Computed values

Calculations on monoclinic Tm2Mo3Si4 in No. 14 with r2SCAN meta-GGA yield a ⟨V_Bader⟩(Tm) of 14.2 Å^3, a ⟨V_Bader⟩(Mo) of 16.5 Å^3 and a ⟨V_Bader⟩(Si) of 17.3 Å^3.
Calculations on orthorhombic C5H6O3 in No. 19 with r2SCAN+rVV10 yield a ⟨V_Bader⟩(C) of 7.1 Å^3, a ⟨V_Bader⟩(H) of 5.8 Å^3 and a ⟨V_Bader⟩(O) of 16.4 Å^3.
Calculations on Ag2CuGeTe4 in I-4 with r2SCAN+rVV10 yield a ⟨V_Bader⟩(Ag) of 24.5 Å^3, a ⟨V_Bader⟩(Cu) of 16.6 Å^3, a ⟨V_Bader⟩(Ge) of 21.1 Å^3 and a ⟨V_Bader⟩(Te) of 36.0 Å^3.
Calculations on tetragonal TiPd4 in No. 87 with r2SCAN meta-GGA yield a ⟨V_Bader⟩(Ti) of 9.7 Å^3 and a ⟨V_Bader⟩(Pd) of 16.2 Å^3.
With r2SCAN meta-GGA, we obtain for monoclinic CdCrO4 in No. 12 a ⟨V_Bader⟩(Cd) of 14.5 Å^3, a ⟨V_Bader⟩(Cr) of 7.3 Å^3 and a ⟨V_Bader⟩(O) of 16.2 Å^3.
With r2SCAN+rVV10, we obtain for monoclinic LiGaI4 in No. 14 a ⟨V_Bader⟩(Li) of 4.2 Å^3, a ⟨V_Bader⟩(Ga) of 15.3 Å^3 and a ⟨V_Bader⟩(I) of 48.9 Å^3.
With r2SCAN+U, we obtain for LaMoO4 in Cmcm a ⟨V_Bader⟩(La) of 18.2 Å^3, a ⟨V_Bader⟩(Mo) of 11.2 Å^3 and a ⟨V_Bader⟩(O) of 15.5 Å^3.
Calculations on monoclinic SrTaF7 in No. 11 with r2SCAN meta-GGA yield a ⟨V_Bader⟩(Sr) of 16.3 Å^3, a ⟨V_Bader⟩(Ta) of 8.6 Å^3 and a ⟨V_Bader⟩(F) of 13.3 Å^3.